Calculations on a Cr atom occupying a Ge lattice site in zinc-blende Ge0.5Si0.5 (ordered approximant, q = -1 defect with 3 unpaired e⁻, 1E20 defects/cc, free-carrier scattering not included) with PBEsol (partly with r²SCAN force constants) + T-matrix and Boltzmann transport (remark: the same calculation in r2SCAN missed its lab check on dopants that give free carriers; leaves out scattering by the defect's spin or reorientation; rough, as its electronic state depends on the k-points; the real, disordered material conducts heat much less well) yield a reduction of the lattice thermal conductivity at 300 K of 78 % and an added thermal resistivity at 300 K of 33 m K/kW. Calculations on the dissociation of [Fe(C2H4NO2)(H2O)4]⁺ into [Fe(C2H4NO2)(OH)(H2O)3] and H⁺ in aqueous solution (ligand, in any protonation state: glycinate) with PBE0-D3(BJ)/SMD//B3LYP-D4 with 12 explicit outer waters (remark: the same calculation in ωB97M-V/SMD missed its lab check; the method's mean absolute error on like measurements is 2.2 log units) yield a pKa at 25 °C of 4.5. Calculations on the elementary step Co(CO)3(NO)* ⟶ Co(CO)2(NO)* + CO* on CoSi2(111) (Si termination) precovered with 3.6 CO/nm² (simulation cell of 1.12 nm² in the surface plane) with harmonic transition-state theory on rev-vdW-DF2 (remark: this method missed its lab check on clean surfaces' barriers; may be too fast, as any rise to the separated fragments isn't counted) yield a log10 of the forward rate constant in s⁻¹ (200 °C) of 7.9, a log10 of the forward rate constant in s⁻¹ (300 °C) of 8.8 and a log10 of the forward rate constant in s⁻¹ (400 °C) of 9.4. Calculations on a (01-12)-oriented surface of lithium tantalate (LiTaO3) (No. 161) (LiNbO3-type, slab thickness 18.7 Å, 1×1 supercell, relaxed, cut between layers 1.03 Å apart, Li outermost on one face and O on the other, top-layer O on the O-terminated side) with r2SCAN (remark: may depend on the slab's thickness) yield an outward displacement from the bulk site of 0.22 Å, a lateral displacement from the bulk site of 0.19 Å, a Bader charge of -1.20 e and a shortest O-Ta distance of 1.921 Å. With r²SCAN with half a core hole, we obtain for an O atom (neighbours Ga at 1.79 Å (which has 4 O), Ga at 1.81 Å (4 O)) in amorphous Ga-Zn oxide (Ga:Zn = 5:1) (defect-free, quenched sample 3, 1 eV broadening, energy scale calibrated to ZnO's measured peak) (remark: such values missed their lab check; a learned potential made the glass) an onset of the O K-edge absorption (where the cross-section reaches 0.25 Mb) of 531.92 eV, a centroid of the O K-edge absorption (over 528 to 548 eV) of 538.60 eV, a peak energy of the O K-edge absorption (1st of 2 peaks) of 534.6 eV and a peak energy of the O K-edge absorption (2nd of 2 peaks) of 537.3 eV. Calculations on the ligand transfer F* + SOCl2 → Cl* + SOFCl, which hands Cl to a top Zr atom (originally bonded to 5 F and 3 O) on fluorinated monoclinic ZrO2(-111), with 18.0 F per nm² (1.33 nm² cell) with r²SCAN+rVV10 (remark: other bonds change too; the ligand ends on another atom; the starting site has a lower form; the surface is metastable, as it has a lower form) yield a zero-point correction to the reaction energy (from the separated reactants to the separated products) of 0.01 eV. With binary-encounter-Bethe (BEB) theory on G0W0 levels//ωB97X-D3(BJ), we obtain for gaseous AsH2 (name: arsenic dihydride) (remark: this method missed its lab check) a peak total electron-impact ionization cross section of 5.18 Å². Calculations on an O atom (bonded to 4 Zn; 2.92 Å from the defect) at interstitial H (charge -1; as a hydroxyl; nearest metals Zn at 2.4 Å, Zn at 2.4 Å, Zn at 2.7 Å, Zn at 2.7 Å and Zn at 3.0 Å) in amorphous indium zinc oxide with an atomic In:Zn ratio of 1:5 with r2SCAN (remark: not checked against measurements; a learned potential made the glass; it may ionize in a larger cell; metals trap two of the electrons, and in HSE06 such forms are almost never as stable as charge +1; includes a lasting rearrangement of the glass; without the cell's charged background, about 0.2 eV higher per unit of positive charge; with the core hole its sign may differ) yield an initial-state O 1s binding-energy shift (relative to its element's mean in the defect-free film) of 0.03 eV and an initial-state O 1s binding-energy shift (relative to the same atom without the defect) of 0.04 eV. Calculations on the ligand transfer F* + SiBr4 → Br* + SiFBr3, which hands Br to a top Al atom (originally bonded to 2 O and 2 F) on non-crystalline Al2O3 with 7.2 F atoms per square nanometre (lateral cell area of 1.11 nm²) with r²SCAN+rVV10 (remark: one patch of a glass that a learned potential made; the surface is metastable, as it has a lower form) yield a zero-point correction to the activation barrier (from the adsorbed state) of -0.01 eV, a zero-point correction to the transition-state energy (relative to the separated reactants) of 0.00 eV, a zero-point correction to the adsorption energy before reaction of 0.01 eV and a zero-point correction to the reaction energy (from the separated reactants to the separated products) of 0.01 eV. With r²SCAN with HSE06 band edges, we obtain for a Rh atom occupying a B lattice site in c-boron nitride (under the most favourable growth conditions for the dopant, Δμ_Rh = 0 eV and Δμ_B = -1.6 eV relative to the elemental phases) (remark: not converged with the cell's size; not checked against measurements) a formation energy with Fermi level at valence band top (charge +1) of 7.17 eV, a formation energy with Fermi level at valence band top (charge 0) of 9.79 eV, a formation energy with Fermi level at valence band top (charge -1) of 13.38 eV, a formation energy with Fermi level at valence band top (charge -2) of 18.94 eV and a formation energy with Fermi level in mid gap of 9.79 eV. With harmonic transition-state theory on optB88-vdW//rev-vdW-DF2, we obtain for the reaction Ru(tmm)(CO)3* → Ru(tmm)(CO)2* + CO* on Al-terminated RuAl(100) precovered with 14.9 Al per nm² (1.61 nm² cell, tmm: trimethylenemethane) (remark: the same calculation in rev-vdW-DF2 missed its lab check on clean surfaces' barriers; the saddle has no imaginary mode on a rigid slab; the surface itself rearranges; the layer is metastable; may be too fast, as any rise to the separated fragments isn't counted) a log10 of the reaction probability per collision from the gas (300 °C) of 0.0. Calculations on a vacancy of Zr next to interstitial H in ZrSiO4 (I41/amd) (charge -1, C1 symmetry) with PBEsol at r²SCAN's lattice yield a bond length H-O (at the defect) of 0.995 Å, a distance H···O (to the nearest acceptor that the defect's H faces) of 2.022 Å and a bond length O-O (at the defect) of 1.475 Å. Calculations on the reaction Co(acac)2(g) + 9/5 SiH4(g) → Co(s) + 9/5 SiH3OC(CH3)(CHC(CH3)(O))(g) + 1/5 CO2(g) + 4/5 CH4(g) (acac: acetylacetonate) with ωB97M(2) with measured sublimation enthalpies (remark: the same calculation in ωB97M-V missed its lab check) yield a reaction enthalpy at 298 K of -1.20 eV. With DD-PBE0, we obtain for oxygen vacancy (V_O) in amorphous indium tin oxide with In:Sn = 1:1 (remark: a learned potential made the glass; leaves out levels buried in the valence band; some of its traps are shallow in r2SCAN, and may ionise in a larger cell) a standard deviation over sites of the filled Kohn-Sham defect level (charge 0) of 0.31 eV. Calculations on Si on C's site next to interstitial O in 4H-SiC (P63mc) (in its lowest form at each charge) with HSE06 (remark: not checked against measurements) yield a lowest principal value of the elastic dipole (positive if it expands the crystal) (charge +2, Fermi level at the valence band top) of 5.5 eV, a middle principal value of the elastic dipole (positive if it expands the crystal) (charge +2, Fermi level at the valence band top) of 27.4 eV and a highest principal value of the elastic dipole (positive if it expands the crystal) (charge +2, Fermi level at the valence band top) of 40.2 eV. Calculations on gaseous Mn(CO)2(OH2) (name: aquadicarbonylmanganese) with ωB97M-V//ωB97X-D3(BJ) (remark: not checked against measurements; spin-contaminated) yield an adiabatic ionization energy of 5.38 eV. With HSE06 on r²SCAN geometries, we obtain for an O atom (bonded to 2 In, 1 Ga and 1 Zn; 3.03 Å from the defect) at interstitial H (charge -1; as a hydroxyl; nearest metals Ga at 2.5 Å, Ga at 2.5 Å, Ga at 2.8 Å, In at 2.8 Å and In at 3.0 Å) in amorphous phase of In-Ga-Zn-O with 1:2:1 cation stoichiometry (remark: such values missed their lab check; a learned potential made the glass; it may ionize in a larger cell; metals trap two of the electrons, and in HSE06 such forms are almost never as stable as charge +1; includes a lasting rearrangement of the glass) a quadrupole coupling C_Q of ¹⁷O of -1.86 MHz. With r²SCAN ΔSCF, we obtain for an In atom (neighbours O at 2.15, 2.18, 2.20, 2.23 and 2.27 Å; H at 1.96 Å; nearest metal Zn at 3.01 Å; 1.96 Å from the defect) at an O vacancy holding one H (charge +1; as H on metal; the missing O was bonded to 3 In; nearest metals In at 2.1 Å, In at 2.3 Å, In at 2.5 Å, Zn at 3.4 Å and In at 3.5 Å) in amorphous In-Ga-Zn oxide (In:Ga:Zn = 5:1:6) (remark: not checked against measurements; a learned potential made the glass; without the cell's charged background, about 0.2 eV higher per unit of positive charge) a core-level In 3d binding-energy shift (relative to its element's mean in the defect-free film) of 0.24 eV. With r²SCAN on HSE06 geometries, we obtain for an Au atom occupying a Hf lattice site in ordered Hf0.5Zr0.5O2 (No. 7) (polar orthorhombic phase, Hf and Zr in alternate (001) planes, charge -2, spin 1/2, about C1 symmetry, nucleus: O with 1 Hf at 2.01 Å, 1 Zr at 2.10 Å and 1 Au at 2.16 Å, 2.16 Å from the atom with the most spin) a quadrupole coupling eQVzz/h of ¹⁷O of -4.17 MHz and a net spin on the atom (in its Voronoi cell) of 0.119 electrons. With HSE06 on r²SCAN+rVV10 geometries, we obtain for tetragonal P42/nmc HfO2 with Ba substituting 6.25% of the cation sites and charge-compensating vacancies on 3.12% of the O sites (film constrained in plane to the (111) net of the polar phase, biaxially strained by +2%, own lowest-energy orientation, alloy modeled by one Hf30Ba2O62 SQS) (remark: not checked against measurements; the tetragonal cell is distorted, and is tetragonal only on average) a calculated band gap (counting any defect levels) of 5.74 eV. Calculations on a single He atom inserted into amorphous TiN (in one cell, at the most stable site, with nearby atoms N 2.33, N 2.43, Ti 2.43, N 2.47, Ti 2.87, Ti 2.88, Ti 2.89, Ti 3.05 Å away) with r2SCAN (remark: a learned potential made the glass) yield a vibrational frequency of He in the fixed host (lowest of three modes) of 117 cm⁻¹, a vibrational frequency of He in the fixed host (middle of three modes) of 369 cm⁻¹ and a vibrational frequency of He in the fixed host (highest of three modes) of 490 cm⁻¹. With HSE06, we obtain for V_O + F near the interface of a-Hf0.5Zr0.5O2 on a-SiO2 (at a depth of 0.3 Å in amorphous Hf0.5Zr0.5O2 from interface 1) (remark: one site in one model; a lower structure may be missing; not checked against measurements) a passivation reaction energy (negative if exothermic) exchanging atoms with F2 molecules (Fermi level at mid-gap of amorphous Hf0.5Zr0.5O2) of -4.68 eV and a passivation reaction energy (negative if exothermic) from HF, releasing 1/2 H2 (Fermi level at mid-gap of amorphous Hf0.5Zr0.5O2) of -1.77 eV. Calculations on the gas-phase dissociative ionization e⁻ + Ti(OMe)4(OMe2) → Ti(OMe)3(OMe2) + OCH3⁺ (rearranged) + 2 e⁻ with PBE0-D3(BJ)//ωB97X-D3(BJ) (remark: not checked against measurements) yield a thermochemical threshold energy at 0 K of 11.10 eV. Calculations on bulk AlP (F-43m) in which Be substitutes for 6.25% of the Al (N_Be = 1.5×10²¹ cm⁻³) (without spin-orbit coupling, periodic arrangement of neutral dopant atoms, undoped bulk r2SCAN cell dimensions) with LAK on r²SCAN geometries (remark: the same calculation in HSE06 missed its lab check) yield a calculated change in the band gap on doping (between the host-like band edges) of -0.019 eV. Calculations on F diffusion along the Σ11 (332)[1-10] symmetric tilt grain boundary in bcc W with RPBE (remark: the same calculation in r2SCAN missed its lab check) yield a segregation energy from its most stable site in bulk W (negative if bound) of -2.71 eV. Calculations on the gas-phase dissociative electron attachment e⁻ + Se(NH2)(OtBu) → Se(NH2) + OtBu⁻ with CCSD(T)//ωB97X-D3(BJ) (remark: not checked against measurements) yield a thermochemical threshold energy at 0 K of 0.51 eV. Calculations on gaseous AlMe2(StBu) (name: (tert-butanethiolato)dimethylaluminium) with G0W0@ωB97X-D3(BJ)//ωB97X-D3(BJ) (remark: not checked against measurements) yield a binding energy of occupied level 14 (counted from the highest, with levels of like energy grouped) of 21.6 eV, a binding energy of occupied level 15 (counted from the highest, with levels of like energy grouped) of 21.7 eV, a binding energy of occupied level 16 (counted from the highest, with levels of like energy grouped) of 22.5 eV and a binding energy of occupied level 17 (counted from the highest, with levels of like energy grouped) of 25.8 eV. With HSE06 on r²SCAN geometries, we obtain for amorphous GeS2 with one added Mo atom (charge state +4, EF at midgap, averaged over the lowest-energy site of each cell) (remark: not checked against measurements; a learned potential made the glass; the guest binds to a flaw of the glass in some cells) a solution energy (against a free Mo atom) of -0.85 eV. With harmonic transition-state theory on RPBE//rev-vdW-DF2, we obtain for the reaction AlH3(N(CH3)3)* → AlH3* + N(CH3)3* on Al/Rh-terminated RhAl(110) precovered with 3.0 CH2CHCH2 per nm² (1.01 nm² cell) (remark: only an estimate, as no saddle converged; may be too fast, as any rise to the separated fragments isn't counted) a log10 of the forward rate constant in s⁻¹ (200 °C) of 12.2, a log10 of the forward rate constant in s⁻¹ (300 °C) of 12.4, a log10 of the forward rate constant in s⁻¹ (400 °C) of 12.7 and a log10 of the reaction probability per collision from the gas (300 °C, if the layer doesn't block it) of 0.0. Calculations on a Si vacancy near the interface of Al2O3 on the (0001) face of 4H-SiC (Si face ((0001)) of 4H-SiC in contact with Al2O3, interface 1, 0.8 Å in on the 4H-SiC side, 3 C + 1 O neighbours bonded) with TASK (remark: one site in one model; shallow levels aren't counted; the defect moves or rebonds away from this site) yield a stable charge with the Fermi level at the VBM of 4H-SiC of 2 e and a stable charge with the Fermi level at the CBM of 4H-SiC of -4 e. Calculations on hydroxylated β-Ga2O3(010), with 5.8 terminal OH and 5.8 bridging OH per nm², after adsorbing 5.8 HF per nm² (1.37 nm² cell) with r²SCAN+rVV10 (remark: the starting surface has a lower form) yield a mean Bader charge before the modification (lifted surface O bonded to 1 H of the added atoms) of -1.26 e and a mean Bader charge after the modification (lifted surface O bonded to 1 H of the added atoms) of -1.21 e. Calculations on a 5-atom Mn cluster on bare InP(110) (lowest flat-lying form) with r²SCAN+rVV10 (remark: the flat form isn't level) yield a shortest Mn-Mn distance within the cluster of 2.72 Å, a shortest distance to a surface P atom of 2.40 Å, a net Bader charge on the cluster of 3.01 e, a net Hirshfeld spin moment on the cluster of 4.1 μB and an adhesion energy against the free cluster frozen in this shape (positive if bound) of 10.45 eV.